{"formula": "hexagonal MnIrGe", "sg": "P-62m, #189", "xc": "DFT (r2SCAN)", "ΔEf [eV per atom]": -0.41}
{"formula": "hexagonal Sc2Mg3Al3", "sg": "P-6m2, #187", "xc": "DFT (r2SCAN)", "optical absorption per unit volume of a small spherical particle in water between 400 and 700 nm [μm²/μm³]": 16, "optical absorption per unit volume of a small spherical particle in water between 700 and 1350 nm [μm²/μm³]": 4.1}
{"formula": "monoclinic Cs2NpO2S2", "sg": "C2/m, #12", "xc": "r2SCAN+rVV10", "electron effective mass me* along the b direction [m₀]": 1.5, "electron effective mass along c [m₀]": 39}
{"formula": "triclinic CsNpSn2Br8", "sg": "P-1, #2", "xc": "r2SCAN+rVV10", "magnetization [T]": 0.11}
{"formula": "monoclinic RbLaTe2O8", "sg": "C2/c, #15", "xc": "DFT (r2SCAN)", "La NQCC (absolute value) [MHz]": 28.9, "position of the highest-frequency peak in the lanthanum NQR spectrum [MHz]": 5.80, "principal EFG component Vzz at the Te site [×10²¹ V/m²]": 13.0, "Te-site field-gradient asymmetry parameter": 0.83}
{"formula": "hexagonal La10Sn3Sb3", "sg": "P-62m, #189", "xc": "DFT (r2SCAN)", "average net Bader charge per La atom [e]": 1.12, "average net Bader charge per Sn atom [e]": -1.94, "average net Bader charge per Sb atom [e]": -1.81}
{"formula": "Cu3MnO6", "sg": "Cmmm", "xc": "r2SCAN+U", "elastic stiffness constant C44 [GPa]": 31.0, "elastic stiffness constant C55 [GPa]": 54.4, "elastic stiffness constant C66 [GPa]": 76.8}
{"formula": "triclinic Yb2VF8", "sg": "P-1, #2", "xc": "r2SCAN+U", "atomic volume [A^3/atom]": 13.1}